Simulation summary

Calculations on the reaction Si-N + H2 → Si-H + H-N of one molecule with one Si-N bond in amorphous-phase Hf2Si2O5N2 (at the TS of a bond of 1.69 Å taken as typical, attacked Si having 2 O and 2 N neighbours, leaving N having 3 Si neighbours at 120° and 151° from the bond) with r2SCAN+rVV10 (remark: a learned potential made the glass; other bonds change too; the attacked bond doesn't fully break) yield a Bader charge of the attacked Si of 3.11 e, a Bader charge of the leaving N of -2.14 e, a Bader charge of the molecule's attacking H of -0.56 e and a Bader charge of the transferred H of 0.39 e.
With r2SCAN+rVV10, we obtain for the reaction Si-O + CH3OH → Si-OCH3 + H-O of one molecule with one Si-O bond in a-SiOCN (11 at.% H, Si40O40N18C10H14 supercell) (after reaction at a typical Si–O bond with length 1.62 Å and Si–O–Si angle 130°, attacked Si initially having 2 O and 2 N neighbors, leaving O having 2 Si) (remark: the glass is a bond-switching model) a Bader charge of the attacked Si of 3.17 e, a Bader charge of the leaving O of -1.46 e, a Bader charge of the molecule's O of -1.41 e and a Bader charge of the transferred H of 0.64 e.
With r2SCAN+rVV10, we obtain for the reaction Si-C + H2S → Si-SH + H-C of one molecule with one Si-C bond in amorphous silicon oxycarbide with 9% C and no H (modelled as Si42C10O64) (at one 1.94 Å bond picked for a low transition state, with the attacked Si bonded to 3 O and 1 C, and the leaving C to 4 Si at angles of 106°, 110° and 114° to the bond, before the molecule comes) (remark: the glass is a bond-switching model) a Bader charge of the attacked Si of 3.09 e and a Bader charge of the leaving C of -2.74 e.
Calculations on the reaction Si-C + HBr → Si-Br + H-C of one molecule with one Si-C bond in bridged organosilica glass (SiCOH) with 25% CH2 and 75% O bridges (simulated as Si32C16O48H32) (one representative 1.85 Å Si–C bond, first shell of attacked Si: 2 O + 2 C, of leaving C: 2 H + 2 Si at 109°, 109° and 110° from the bond, values for the reacted structure) with r2SCAN+rVV10 (remark: the glass is a bond-switching model) yield a Bader charge of the attacked Si of 2.98 e, a Bader charge of the leaving C of -0.82 e, a Bader charge of the molecule's Br of -0.68 e and a Bader charge of the transferred H of 0.04 e.